Simulation summary

| crystal | symmetry | functional | result |
|---|---|---|---|
| Cs2HoF5 | Pnma | r2SCAN+rVV10 | calculated density 5.59 g/cc; energy above the convex hull of competing phases -17 meV/atom |
| GdMnTeO6 | C2/c | HSE06 hybrid DFT | calculated minimum direct band gap 3.28 eV |
| AgFeMo2O8 | C2/m | r2SCAN+rVV10 | net magnetization 0.00 μ_B/atom |
| Mn5Fe(010) slab | Cmmm | r2SCAN meta-GGA | vacuum work function 4.04 eV |